{"formula": "bixbyite-structure Y2O3(111) carrying 3.1 bridging F per square nanometre after fluorination", "case": "recoil ejection of O from the surface, O sitting 1.78 Å below the top atom, 4-fold coordinated to substrate Y, one run after a 12.23 eV kick straight out along the normal, lateral cell area 1.94 nm², 0 K", "xc": "r²SCAN molecular dynamics", "F_restoring on O at t = 40.02 fs [eV/Å]": 1.25, "F_restoring on O at t = 49.1 fs [eV/Å]": 0.97, "F_restoring on O at t = 59.05 fs [eV/Å]": 0.63, "F_restoring on O at t = 69.78 fs [eV/Å]": 0.46}